First-principles data

Crystal; Symmetry; System; Method; Remark; Result
BiTaO4; Pnc2; (100) surface, ending in half a plane of Bi over O; DFT-r2SCAN; -; "empty surface states below conduction bottom 0.18 eV; tensile surface stress averaged over directions 1.1 N/m"
AgBSe2 (110); I-42d; terminated by Se over AgB; DFT-r2SCAN; -; "empty surface states below conduction bottom 0.37 eV; tensile surface stress averaged over directions 1.4 N/m"
α-alumina (0001); R-3c; terminated by Al over 3 O; DFT-r2SCAN; -; "empty surface states below conduction bottom 1.59 eV; tensile surface stress averaged over directions -4.3 N/m"
orthorhombic dicalcium germanide (001); -; terminated by Ca over Ge; DFT-r2SCAN; -; "empty surface states below conduction bottom 0.28 eV; tensile surface stress averaged over directions -0.2 N/m"
ordered CuTe0.5S1.5 (010); Cc; terminated by CuS over S; DFT-r2SCAN; -; "empty surface states below conduction bottom 0.49 eV; tensile surface stress averaged over directions 1.2 N/m"
Li4TeO5 (-111); P-1; terminated by Li over Li and O; DFT-r2SCAN; -; "empty surface states below conduction bottom 0.27 eV; tensile surface stress averaged over directions 0.7 N/m"
beta-tin tetraborate (100); -; terminated by a half-occupied layer of SnO over B; DFT-r2SCAN; -; "empty surface states below conduction bottom 0.42 eV; tensile surface stress averaged over directions -1.3 N/m"
NiAs2O6 (0001); P-31m; terminated by a half-occupied layer of Ni over 3 O; r2SCAN+U; -; "empty surface states below conduction bottom 0.62 eV; tensile surface stress averaged over directions -2.3 N/m"
hexagonal delafossite silver ferrite (10-11); -; terminated by a half-occupied layer of Fe over O; r2SCAN+U; -; "empty surface states below conduction bottom 0.26 eV; tensile surface stress averaged over directions 0.1 N/m"
CaB3O3(OH)5·H2O; P-1; (001) surface, ending in H over H and O3H2; r2SCAN+rVV10; -; "empty surface states below conduction bottom 0.15 eV; tensile surface stress averaged over directions 0.5 N/m"
Ba4Mg(CN2)4F2 (100); P2_1/c; terminated by N over C; DFT-r2SCAN; -; "empty surface states below conduction bottom 0.18 eV; tensile surface stress averaged over directions -0.5 N/m"
ScInO3 (100); Pnma; terminated by 2 O over O; DFT-r2SCAN; -; "empty surface states below conduction bottom 1.30 eV; tensile surface stress averaged over directions 1.5 N/m"
ordered In0.5Al0.5P (001); P-4m2; terminated by a half-occupied layer of In over P; DFT-r2SCAN; -; "empty surface states below conduction bottom 0.59 eV; tensile surface stress averaged over directions 0.2 N/m"
Co(VO)2(PO4)2; P21/c; (001) surface, ending in O over half a plane of P and 2 O; r2SCAN+U; -; "empty surface states below conduction bottom 0.19 eV; tensile surface stress averaged over directions 0.3 N/m"
K2CuCl4·2H2O; P42/mnm; (110) surface, ending in half a plane of K over Cl; DFT-r2SCAN; -; "empty surface states below conduction bottom 0.16 eV; tensile surface stress averaged over directions -0.2 N/m"
MgV4O8; C2; (001) surface, ending in V2O2 over O; r2SCAN+U; -; "empty surface states below conduction bottom 0.23 eV; tensile surface stress averaged over directions 0.4 N/m"
Ti3SnO8 (001); Immm; terminated by 2 O over Ti3SnO4; DFT-r2SCAN; -; "empty surface states below conduction bottom 0.32 eV; tensile surface stress averaged over directions 1.1 N/m"
C16H26Cu2N4O12 (010); P-1; terminated by H (out of H2O) over a half-occupied layer of H, C, HO (out of H2O) and H; r2SCAN+rVV10; -; "empty surface states below conduction bottom 0.14 eV; tensile surface stress averaged over directions 0.0 N/m"
cubic RbCdF3; Pm-3m; (210) surface, ending in half a plane of RbF over CdF2; DFT-r2SCAN; -; "empty surface states below conduction bottom 0.34 eV; tensile surface stress averaged over directions 0.4 N/m"
ordered BeTe0.6Se0.4 (001); I-4m2; terminated by a half-occupied layer of Be over Se, Be and Te; DFT-r2SCAN; -; "empty surface states below conduction bottom 0.17 eV; tensile surface stress averaged over directions -0.9 N/m"
wurtzite BeTe; P63mc; (21-30) surface, ending in BeTe over BeTe; DFT-r2SCAN; -; "empty surface states below conduction bottom 0.17 eV; tensile surface stress averaged over directions 0.1 N/m"
GdO2; C2/m; (110) surface, ending in O over Gd; DFT-r2SCAN; -; "empty surface states below conduction bottom 2.99 eV; tensile surface stress averaged over directions 0.9 N/m"
AlTa2O6 (001); P4_2/mnm; terminated by a half-occupied layer of AlO2 over TaO2; DFT-r2SCAN; -; "empty surface states below conduction bottom 0.21 eV; tensile surface stress averaged over directions -0.4 N/m"
ZnGeAsP (010); Cc; terminated by ZnGeAsP over ZnGeAsP; DFT-r2SCAN; -; "empty surface states below conduction bottom 0.60 eV; tensile surface stress averaged over directions 0.7 N/m"
BaIrSbO6 (0001); P312; terminated by a half-occupied layer of Ba over 3 O; DFT-r2SCAN; -; "empty surface states below conduction bottom 0.13 eV; tensile surface stress averaged over directions -0.7 N/m"
CaVO2 (21-34); R-3m; terminated by CaVO2 over CaVO2; r2SCAN+U; -; "empty surface states below conduction bottom 1.69 eV; tensile surface stress averaged over directions 1.2 N/m"
Ca4SiN4; P21/c; (10-1) surface, ending in Si over N; DFT-r2SCAN; -; "empty surface states below conduction bottom 0.14 eV; tensile surface stress averaged over directions -0.8 N/m"
beta-stannous pyrophosphate (010); P-1; terminated by Sn over O; DFT-r2SCAN; -; "empty surface states below conduction bottom 0.72 eV; tensile surface stress averaged over directions 0.5 N/m"
cubic lead scandium tantalate (110); -; terminated by a half-occupied layer of O over Pb2ScTaO2; DFT-r2SCAN; -; "empty surface states below conduction bottom 0.35 eV; tensile surface stress averaged over directions 0.8 N/m"
W11MoO36; Pmmm; (001) surface, ending in half a plane of O over MoO and, on the other side, ending in half a plane of O over O, W2O2, O, 2 O, WO, 2 O, O, W2O2, O, 2 O, WO, 2 O, O, W2O2, O, 2 O and WO; DFT-r2SCAN; -; "empty surface states below conduction bottom 0.15 eV; mean tensile surface stress averaged over directions 2.0 N/m"
NdTiO3; Pnma; (010) surface, ending in half a plane of NdO over O; r2SCAN+U; 4f levels left out; "empty surface states below conduction bottom 0.60 eV; tensile surface stress averaged over directions 2.3 N/m"
TcSbO2F8 (010); P2_1/c; terminated by O (out of SbOF2) over F, Tc, a half-occupied layer of O2F2, 2 F, 2 F, SbF2 (out of SbOF2) and SbOF2; r2SCAN+rVV10; -; "empty surface states below conduction bottom 0.65 eV; tensile surface stress averaged over directions 0.0 N/m"